Calculated properties

compound & symmetry & system & theory & mean screening shift of the Te 3d5/2 core level [eV] \\
\hline
FeAsTe & P21/c & element: Te & DFT (r2SCAN) & 0.47 \\